First-principles data

formula & system & functional & ΔV_vac relative to the unmodified surface, referenced to the bulk-like potential in the slab interior [eV] \\
\hline
initially bare tetragonal SrTiO3(001), SrO-ended, after adsorbing 0.8 HF per nm² & 1.21 nm² cell & r2SCAN+rVV10 & 0.54 \\